{"formula": "B3AlN3As", "sg": "Cm, No. 8", "xc": "r²SCAN", "remark": "doubtful: the result may have an error that comes from the set-up or the analysis", "average first-shell bond length around the B site [angstrom]": 1.682}